Simulation summary

DFT-r2SCAN gives Ca4SbAsO (I4mm, tetragonal) an ε(0) of 18.4.

DFT-r2SCAN predicts that TiZn7 (Fm-3m) (remark: the magnetic order is undecided) has a largest local moment of 0.23 Bohr magnetons, a volume magnetization μ_0M of 0.03 T, a modulus of the electron spin polarization P(E_F) of 37 % and an energy gain of the FM state over the most stable alternative spin configuration of 2 meV per magnetic atom.

DFT-PBEsol gives Ti5ON4 (I4/m) a magnetic moment per atom of 0.00 μ_B/atom.

DFT-PBE gives ThMn2Al3 (P6/mmm) a magnetic moment per atom of 0.00 μ_B/atom.

Experimentally, NaAlSi3O8 (low albite, P-1) has a static permittivity of 6.95 (298 K). DFT-r2SCAN gives NaAlSi3O8 (C2, monoclinic) an ε(0) of 5.6.

rev-vdW-DF2 predicts that LiSr3Bi4I2 (I4/mmm, tetragonal) has a magnetic moment per atom of 0.00 μ_B/atom.

DFT-r2SCAN predicts that Cs2Hg3PbBi4 (P-4m2) has a photon-energy span of the hyperbolic band of 0.00 eV, a chroma of 5, a CIELAB lightness of 72, a red–green coordinate a* of 2, a b* component in CIE L*a*b* color space of -5 and a minimum ħω_p over polarizations of 2.33 eV.

optB86b-vdW gives RhO(OH) (Pmn21, orthorhombic) a magnetic moment per atom of 0.00 μ_B/atom.

DFT-r2SCAN gives Hf3Mo3BeAs2 (P-62m, hexagonal) a ρ_calc of 11.13 g cm⁻³, a formation energy with respect to competing phases of 45 meV atom⁻¹, an E_coh per atom of 5.63 eV per atom and a total density of states (TDOS) at E_F of 0.94 per eV per atom.

DFT-r2SCAN gives Ti3HgN (Pm-3m, cubic) (remark: the magnetic order is undecided) a magnetic moment per atom of 0.29 μ_B/atom.

DFT-r2SCAN gives MnAg2P2 (P-3m1, trigonal) a largest local moment of 3.56 Bohr magnetons, a volume magnetization μ_0M of 0.45 T, a modulus of the electron spin polarization P(E_F) of 54 % and an energy gain of the FM state over the most stable alternative spin configuration of 47 meV per magnetic atom.

DFT-r2SCAN gives LuCoNi3P2 (Pmn21, orthorhombic) a magnetic moment per atom of 0.00 μ_B/atom.

DFT-r2SCAN predicts that LiMnCuGe2 (P4/nmm, tetragonal) has a ρ_calc of 5.36 g cm⁻³, a formation energy with respect to competing phases of 101 meV atom⁻¹, an E_coh per atom of 3.40 eV per atom and a total density of states (TDOS) at E_F of 0.31 per eV per atom.

r2SCAN+rVV10 gives CsBaBi (P63/mmc, hexagonal) a formation energy per atom of -0.94 eV per atom.

r2SCAN+rVV10 predicts that Cs2BiGaBr6 (Fm-3m, cubic) has a formation energy per atom of -1.31 eV per atom.

DFT-HSE06 predicts that NdAlO3 perovskite (R-3c, rhombohedral) (remark: 4f levels left out) has a theoretical smallest valence-to-conduction band separation at the same k-point of 5.78 eV.

DFT-r2SCAN predicts that beta-Zn2P2O7 (C2/m, monoclinic) has a conduction-band effective mass of 0.44 m_0.

DFT-r2SCAN predicts that KNO3 (P63/mmc, hexagonal) has a magnetic moment per atom of 0.00 μ_B/atom.

r2SCAN, averaged at 300 K gives orthorhombic LaGaO3 (Pnma) a mean hole effective mass m_h* of 2.11 m_0.

DFT-r2SCAN predicts that In6MoO12 (R-3, rhombohedral) has an electronic dielectric constant of 5.20, a frequency of the softest optical mode at the Brillouin-zone center of 68 cm^-1 and a highest Γ-point phonon frequency including LO–TO splitting of 782 cm^-1.

r2SCAN+U predicts that Li9Cr2F15 (P-3) has a volume of 9.4 Å3/atom.

DFT-HSE06 gives Li2ZnSiO4 (Pmn21) a theoretical smallest valence-to-conduction band separation at the same k-point of 5.91 eV.

r2SCAN+rVV10 gives IBrCl (C2/m, monoclinic) an I EFG V_zz of 196.44 10²¹ V/m², an asymmetry parameter of the electric field gradient at the iodine site of 0.02 and a highest pure quadrupole resonance frequency of iodine-127 of 980.3 MHz.

DFT-PBEsol predicts that CaOsSi3 (I4mm) has a mean linear thermal expansion coefficient at 300 K (full QHA, PBEsol) of 10.5 ×10⁻⁶ K⁻¹ and a PBEsol thermal expansion mode cancellation ratio −α_neg/α_pos at 300 K of 4 %.

r2SCAN+rVV10 predicts that SrCaNF (R3m) has a lowest optical phonon frequency of 141 cm^-1, a highest Γ-point phonon frequency including LO–TO splitting of 526 cm^-1 and a combined spectral width of the hyperbolic regions of 297 cm^-1.

DFT-r2SCAN predicts that LiBa2NF2 (Immm, orthorhombic) has a volume of 21.0 Å3/atom.

DFT-r2SCAN gives Zr11TiO24 (P1, triclinic) an electronic dielectric constant of 5.12, a frequency of the softest optical mode at the Brillouin-zone center of 68 cm^-1, a highest Γ-point phonon frequency including LO–TO splitting of 801 cm^-1 and a mean polar phonon frequency of 199 cm^-1.

r2SCAN+rVV10, from the optical spectrum gives TlCu2Se2 (I4/mmm, tetragonal) a free-carrier plasma energy of 3.16 eV.

the Bethe-Salpeter equation (on r2SCAN's bands) predicts that NbOBr3 (P-421m, tetragonal) has a S_1 exciton binding energy (BSE) of 0.942 eV, an energy of the first bright exciton relative to the lowest singlet exciton of 291 meV, a total oscillator strength of the first bright excitonic transition of 0.68 per nm³, an oscillator strength f of the lowest-energy bright exciton, maximized over light polarization of 1.0 per nm³ and a ΔE_ST of 375.4 meV.

DD-r2SCANH gives Sc2S3 (C2/m, monoclinic) a difference between the lowest direct and fundamental band gaps (E_dir − E_g) in DD-r2SCANH of 0.59 eV.

DFT-r2SCAN gives Lu2O2S (P-3m1, trigonal) a shear modulus μ of 76 GPa and a Young's modulus E of 193 GPa.

DFT-r2SCAN gives Ba8HfSn7O24 (Pm-3m, cubic) a volume of 14.2 Å3/atom.